DFT results

Calculations on orthorhombic Hf3TaC2N2 (Cmmm, #65) with HISS+SOC yield a DOS within ~0.2 eV of EF of 0.214 states/eV per atom.